Calculated properties

η2-AlCu, P-1 before relaxation by DFT-LDA => electronic density of states near the Fermi level (within about 0.2 eV) 0.205 states/eV per atom, energy per atom referenced to the C2/m structure -0.88 meV atom⁻¹